First-principles data

Mn3RhSi (space group P21) / PBE / computed VBM–CBM gap: 0.0 eV